Task: estimate the PBEsol result for the WMoSi4 (100) surface (C2/m) (11.7 Å thick film).
Answer: surface energy σ 2.73 J/m2